Compound	Space group	Case	Functional	Remark	⁹¹Zr isotropic hyperfine coupling constant [MHz]
monoclinic ZrO<sub>2</sub>	P2<sub>1</sub>/c	niobium–silicon complex (NbZr–SiZr), charge 0, spin 1/2, about C1 symmetry, nucleus: Zr with 7 O at 2.03 to 2.36 Å, 3.5 Å from the atom with the most spin	HSE06 hybrid DFT	hardly checked against measurements for such a metal; the isotropic part is numerically unsure by about 3 MHz; the isotropic part lacks core polarization	-5.95
ordered Hf<sub>0.5</sub>Zr<sub>0.5</sub>O<sub>2</sub>	Pc	aluminum–tungsten complex (AlZr–WHf), polar orthorhombic phase, Hf and Zr in alternate (001) planes, charge +2, spin 1/2, about C1 symmetry, nucleus: Zr with 7 O at 2.06 to 2.30 Å, 3.64 Å from the atom with the most spin	PBEsol on HSE06 geometries	the isotropic part is numerically unsure by about 3 MHz; the isotropic part lacks core polarization	5.30